First-principles data

RuAl(100)/GaP(100), fit 2 | r2SCAN+rVV10 | d_min (film–substrate): 2.27 Å | interfacial dipole energy: 0.265 eV